Simulation summary

According to r2SCAN+rVV10, the reaction O-H* + SnBr4 → O-SnBr3* + HBr (first ligand exchange) on amorphous InGaZnO4 with 6.9 OH per nm² (1.16 nm² cell) (remark: one patch of a glass that a learned potential made; other bonds change too) has a length of the new Sn-O bond in the product of 2.08 Å.